Within HISS, a V_O + NH complex near the a-HfO2/a-In2O3 interface (within non-crystalline In2O3, 6.5 Å from interface no. 1) (remark: one site in one model; the passivant doesn't stay bonded at the defect; not checked against measurements) is found to have a NH binding energy (positive = bound) vs. the free radical, charge state +1 before and after of 3.75 eV.